Computed values

formula	case	method	remark	result
NH2 on CH2CHCHCH2-precovered Ru(0001) (2.0 CH2CHCHCH2/nm²)	lateral cell area: 1.02 nm²	RPBE//rev-vdW-DF2	the same calculation in rev-vdW-DF2 missed its lab check on clean surfaces	formation energy (against NH3(g) and H2(g)) 0.02 eV; change in adsorption energy from the clean surface (positive if weaker) 0.21 eV
Mo(C2H5)F* on Mo(110)	-	rev-vdW-DF2	this method missed its lab check	formation energy (against Mo(s), CH4(g), HF(g) and H2(g)) 0.08 eV
Cl_O defect in amorphous InGaZnO4 with a low mass density of 5.24 g cm⁻³	on a threefold O site with Ga (1.81, 1.86 Å) and Zn (2.00 Å) neighbors in the defect-free host, Fermi energy at the conduction band edge, with respect to ½Cl2 and ½O2	DD-PBE0	a learned potential made the glass; not checked against measurements; one site in one model	formation energy (charge +1) 2.16 eV